- Ba2SrTi3O9 [P3m1]: PBE (remark: without LO-TO splitting) maximum zone-center phonon frequency (no LO-TO splitting) 756 cm-1
- cubic perovskite strontium zirconate: PBEsol (remark: without LO-TO splitting) maximum zone-center phonon frequency (no LO-TO splitting) 570 cm-1
- BiSbS3, two-dimensional crystal: MACE-MPA-0+D3(BJ) (machine-learned potential) (remark: without LO-TO splitting) maximum zone-center phonon frequency (no LO-TO splitting) 315 cm-1
- ordered Sn0.5Ge0.5O2 [Cmmm]: PBE (remark: without LO-TO splitting) maximum zone-center phonon frequency (no LO-TO splitting) 744 cm-1